Computed values

| compound | system | functional | remark | result |
|---|---|---|---|---|
| initially bare a-HfO2 with 15.1 HF adsorbed per nm² | in-plane supercell area: 1.20 nm2 | r²SCAN+rVV10 | a rebuilt layer, which a real surface needn't reach; one patch of a glass that a learned potential made | mean net atomic charge (Bader) of added F with 2 Hf neighbours -0.77 e; mean F-Hf bond length for added F bonded to 2 Hf 2.162 Å |
| (001) surface of anatase TiO2, initially clean, following adsorption of 7.0 HBr nm⁻² | in-plane supercell area: 1.28 nm2 | r²SCAN+rVV10 | a rebuilt layer, which a real surface needn't reach; the starting surface has a lower form | mean net atomic charge (Bader) of added Br with 1 H neighbours -0.23 e; mean Br-H bond length for added Br bonded to 1 H 1.452 Å |